Calculated properties

| formula | system | functional | remark | result |
|---|---|---|---|---|
| MgCp2 adsorbed on amorphous SiO2 with 4.1 OH per nm² | 0.69 intact molecules per nm² | r2SCAN+rVV10 | this method missed its lab check; partly dissociated, with a bond stretched by over 18%; one small patch, and a learned potential made the glass; the surface is metastable, as it has a lower form | adsorption energy, negative when adsorption is favourable -0.91 eV |
| EtSH adsorbed on Si0.5Ge0.5(100)-(2×1), with one H on each dimer atom | 0.82 intact molecules per nm² | HSE06-D3//r2SCAN+rVV10 | not checked against measurements; one random arrangement of the alloy | adsorption energy, negative when adsorption is favourable -0.38 eV |
| HCl adsorbed on TiN(111), with a full layer of NH in the places of the next N | coverage 1.08 per nm², intact | RPA@PBEsol//r2SCAN+rVV10 | not checked against measurements; an idealized termination; at best metastable, as a reacted form is lower in r2SCAN+rVV10 | adsorption energy, negative when adsorption is favourable -0.24 eV |
| CH3CHCH2_ads on iridium (211) | - | rev-vdW-DF2 | this method missed its lab check | surface binding energy of the adsorbate, Eb (negative if bound) -2.00 eV; E_form using CH4 gas and H2 gas as references 0.83 eV |
| benzene adsorbed on amorphous Al2O3 with 7.2 OH per nm² | coverage 0.90 per nm², intact | HSE06-D3//r2SCAN+rVV10 | not checked against measurements; one small patch, and a learned potential made the glass; the surface is metastable, as it has a lower form | adsorption energy, negative when adsorption is favourable -0.80 eV |
| WCl5 adsorbed on Si(100)-(2×1), with one Cl on each dimer atom | coverage 0.85 per nm², intact | r2SCAN+rVV10 | not checked against measurements | adsorption energy, negative when adsorption is favourable -0.40 eV |
| NH3 adsorbed on bare monoclinic HfO2(-111) | coverage 0.76 per nm², intact | HSE06-D3//r2SCAN+rVV10 | - | adsorption energy, negative when adsorption is favourable -1.39 eV |
| B2H6 on Mo(110) with one threefold-hollow O per two surface Mo atoms in a (2×1) arrangement | 0.89 intact molecules per nm² | RPBE | not checked against measurements; at best metastable, as a reacted form is lower in r2SCAN+rVV10 | adsorption energy, negative when adsorption is favourable -0.03 eV |
| HI on I-precovered Rh(111) (6.0 I/nm²) | in-plane cell area 1.01 nm² | rev-vdW-DF2 | this method missed its lab check on clean surfaces | surface binding energy of the adsorbate, Eb (negative if bound) -0.57 eV |
| AlCl3 on the unpassivated (111) face of bixbyite-phase Y2O3 | 0.52 intact molecules per nm² | r2SCAN+rVV10 | not checked against measurements; counts from the monomer, though the vapour can be largely dimers; at best metastable, as a reacted form is lower in r2SCAN+rVV10 | adsorption energy, negative when adsorption is favourable -4.09 eV |
| H2O/GaAs(100)-(2×2), As dimers with one H apiece | 0.78 intact molecules per nm² | ωB97M-V//r2SCAN+rVV10 | not checked against measurements | adsorption energy, negative when adsorption is favourable -0.38 eV |
| SiCl3CH2CHCH2 adsorbed on Si-terminated PtSi(011) (axes b < a < c) | - | r2SCAN+rVV10//rev-vdW-DF2 | the same calculation in rev-vdW-DF2 missed its lab check | surface binding energy of the adsorbate, Eb (negative if bound) -2.12 eV; formation energy (gas-phase reference states: CH4, SiH4, HCl, H2) -1.46 eV |
| O2 adsorbed on Ru(0001) precovered with 9.8 O per nm² | 1.02 nm² cell | RPBE//rev-vdW-DF2 | the same calculation in rev-vdW-DF2 missed its lab check on clean surfaces | surface binding energy of the adsorbate, Eb (negative if bound) -0.43 eV |
| ring fragment cyclo[CH(SiCl3)CHCHCHCH] adsorbed on the Si-terminated NbSi2(10-12) facet | - | r2SCAN+rVV10//rev-vdW-DF2 | the same calculation in rev-vdW-DF2 missed its lab check | surface binding energy of the adsorbate, Eb (negative if bound) -1.56 eV; formation energy (gas-phase reference states: HCl, SiH4, CH4, H2) 2.52 eV |
| HfCl4 adsorbed at the bare (10-10) face of β-Si3N4 | 0.76 intact molecules per nm² | HSE06-D3//r2SCAN+rVV10 | not checked against measurements; partly dissociated, with a bond stretched by over 18%; at best metastable, as a reacted form is lower in r2SCAN+rVV10 | adsorption energy, negative when adsorption is favourable -2.33 eV |
| octafluorocyclobutane adsorbed on bare bixbyite In2O3(111) | 0.56 intact molecules per nm² | RPBE-D3//r2SCAN+rVV10 | not checked against measurements | adsorption energy, negative when adsorption is favourable -0.26 eV |